SiH3 adsorbed on bare C54-TiSi2(001), coverage 0.64 per nm², intact | rev-vdW-DF2 (remark: the thin slab distorts; the surface is metastable, as it has a lower form) | shortest bond length between an H atom of the adsorbate and an Ti atom of the surface 1.86 Å
AlHMe2 adsorbed on hydroxylated anatase TiO2(001), with 4.7 terminal OH per nm², molecularly adsorbed at 0.78 per nm² | r²SCAN+rVV10 (remark: the real surface's reconstruction is left out; at best metastable, as a reacted form is lower in r2SCAN+rVV10) | shortest bond length between an H atom of the adsorbate and an Ti atom of the surface 1.93 Å | shortest bond length between an Al atom of the adsorbate and an O atom of the surface 1.85 Å | largest Δd(Al-H) on adsorption 0.116 Å | largest Δd(Al-C) on adsorption 0.011 Å
B2H6 adsorbed on bare TiN(100), coverage 0.86 per nm², intact | r²SCAN+rVV10 | shortest bond length between an H atom of the adsorbate and an Ti atom of the surface 2.25 Å | largest Δd(B-H) on adsorption 0.014 Å